| crystal | space group | case | lab value | functional | remark | result |
|---|---|---|---|---|---|---|
| BaAuZn₂Ge | I4mm | Au-site Cd (CdAu), 1 in 5 | - | PET-MAD-S 1.6 (machine-learned potential) | - | substitutional energy 0.84 eV |
| La₄PdPt₇Ag₂Ga₆ | I-42m | - | - | HSE06 | doubtful: it includes the strain energy of another functional's geometry | formation energy -0.98 eV/atom |
| (100) TiTa₈ surface | I4/mmm | 4.9 Å film | - | EAM (force field) | - | specific surface energy 2.44 J m-2 |
| zirconium(IV) selenide | R-3m | - | - | r2SCAN+D3(BJ) | - | cell volume per atom 26.2 Å³/atom |
| Ca₂LaCu | P4mm | Cu-site Au (AuCu), 1 in 8 | - | WC | doubtful: it includes the strain energy of another functional's geometry | substitutional energy -1.49 eV |
| (11-20) Tl₂MnSnCl₆ surface | R-3 | 14.8 Å film | - | r2SCAN+rVV10 | not the ground state | magnetic moment per atom 0.50 μ_B/atom |
| IrRhCoNi | R3m | - | - | PBEsol | - | cell volume per atom 12.4 Å³/atom |
| CuGeSiP3 | Cm | (010) surface, 7.5 Å film | - | HSE06 | - | VBM depth below vacuum 5.58 eV |
| (110) Ti₃SiO surface | Cmcm | 9.0 Å film | - | LDA | doubtful: it includes the strain energy of another functional's geometry | specific surface energy 2.56 J m-2 |
| AlGa₃Sb₂As₂ | Amm2 | - | - | mBJ | - | CBM effective mass 0.10 m_0 |
| (100) YbAu₂Si₂ surface | I4/mmm | 8.5 Å film | - | HSE06 | doubtful | average DOS within approximately ±0.2 eV of the Fermi level 0.278 states/eV per atom |
| 2H-molybdenum(IV) selenide | - | - | band gap = 1.1 eV (indirect) | HSE06+D3(BJ) | - | calculated maximum bandgap in the neighbourhood of the Fermi energy 1.124 eV; calculated HOMO-LUMO energy gap ΔE_HL 1.124 eV |
| Cd₅ZnS₄Se₂ | Cm | neutral Cd vacancy (VCd) (site 2 of 5), 24-atom cell | - | r2SCAN | doubtful: the moment doesn't fit the electron count, so bands are partly filled on this k-mesh | net magnetic moment of the simulation cell (spin only) 1.78 Bohr magnetons; largest on-site spin moment 0.349 Bohr magnetons |
| Sc2AsSb | P63/mmc | Bi substituting for Sb, 1 in 8 | - | r2SCAN+D3(BJ)+SOC | doubtful: it includes the strain energy of another functional's geometry | substitutional energy 0.60 eV |
| NbMoN2 | P63/mmc | - | - | HSE06 | - | average DOS within approximately ±0.2 eV of the Fermi level 0.188 states/eV per atom |
| La₄Zr₃TiSi₄ | I-42m | - | - | r2SCAN | - | formation energy -0.63 eV/atom |